Calculated properties

compound; system; method; remark; shortest Si–Ni bond length [Å]; longest Si–Ni bond [Å]; r(Si-Si) [Å]; silicon–silicon bond length to the adsorbed species [Å]
bare, unpassivated NiSi(010) (space group No. 62, Pnma setting, b shortest); "surface Si atom (bonded to 4 Ni and Si, and to Si of the adsorbate; 0.1 Å above the adsorbate-free surface's top heavy atom; one of 2 alike) beside reacted SiI4 (split into I2Si (on Ni and Si) and 2 × I (on Ni and Si)), coverage = 0.89/nm2"; r2SCAN+rVV10; "the thin slab distorts; the surface is metastable, as it has a lower form; other products may be lower"; 2.24; 2.39; 2.53; 2.33